DFT results

Calculations on 2H-WTe2 (space group P63/mmc) with LDA (remark: without LO-TO splitting) yield a highest phonon wavenumber at q = 0 (without LO–TO splitting) of 244 cm^-1.
Calculations on Bi4P2Te5Se (space group P3m1) ((10-10) biaxial strain, ε = +2%) with PBEsol yield a c of 23.37 Å, a volumetric mass density of 7.526 g/cm³, a mean nearest-neighbor separation of 2.918 Å, a d_min(P–first shell) of 2.755 Å, a maximum first-shell P–neighbour separation r_max of 2.903 Å and a (10-10) out-of-plane strain of -1.488 %.
With r2SCAN, we obtain for KVTe2 (space group R3m) a DOS within ~0.2 eV of E_F of 0.816 states/eV per atom, an average band velocity magnitude at E_F of 1.466 10⁵ m/s, a spin polarisation in the vicinity of the Fermi level of 93.87 % and a highest spin magnetic moment among all atomic sites of 2.210 Bohr magnetons.
Calculations on AuAg2In (space group Fm-3m) with MACE-MPA-0 (machine-learned potential) yield a min. optical phonon freq. at Γ (imag. as negative) of 80.51 cm^-1.
With GFN1-xTB (tight binding), we obtain for Pb3SnSe4 (space group P4/mmm) ([110] axis strained uniaxially by +2.4%) an atomic volume of 25.6 Å3/atom.
Calculations on TiAlAs2 (space group P-4m2) with PBE yield an atomic volume of 24.3 Å3/atom.
Calculations on YAg4In (space group F-43m) (-0.5% biaxial strain in the (001) plane) with vdW-DF yield a theoretical E_gap of 0.00 eV.
With PBEsol, we obtain for ordered Ta0.5Nb0.5N (space group P4/mmm) an atomic volume of 10.5 Å3/atom.